DFT results

the bcc-Mo Σ17(530)[001] STGB (solute: Sn) (areal solute density 1.15 atoms/nm²) was studied in PBEsol (remark: the same calculation in r2SCAN missed its lab check), where its energy change on moving the solute from its most stable bulk Mo site to the most stable segregation site (negative if bound) equals -0.77 eV.

bromine transfer from adsorbed SiBr2CH3 to the Si-terminated (10-11) surface of hexagonal MoSi2 to form adsorbed SiBrCH3 was studied in harmonic transition-state theory on rev-vdW-DF2 (remark: this method missed its lab check on barriers; the surface itself rearranges; no saddle, as the path falls straight to the products), where its log10 of the reverse reaction rate per site in s⁻¹ at unit coverages and 300 °C equals 4.7.